Simulation summary

Sr3Bi2O4Te2 (space group R-3m) by rVV10 → elastic stiffness c13 26.44 GPa, elastic stiffness c33 63.47 GPa, elastic stiffness c44 13.68 GPa, VRH Poisson's ratio 0.316, polycrystalline longitudinal elastic wave velocity v$_l$ 3.412 km s⁻¹, polycrystalline transverse sound velocity 1.771 km s⁻¹
monoclinic V$_2$Sr$_3$O$_8$ (space group C2) by PBEsol (remark: doubtful) → hole eff. mass (directional harmonic avg.) 2.038 m₀
rhombohedral V$_2$TaC$_2$ (space group R$\bar{3}$m), -0.8% biaxial strain in the (11-20) plane by PBEsol → density of electronic states g(E) within roughly 0.2 eV on either side of the Fermi level 0.512 states/eV per atom, ΔE vs. the undeformed cell 2.705 meV atom⁻¹, mean in-plane stress σ$_∥$ (positive = tensile) -4.501 GPa
hexagonal Pd$_2$ZrAg (space group P6$_3$/mmc) by optPBE-vdW → min. optical phonon freq. at Γ (imag. as negative) 38.58 cm-1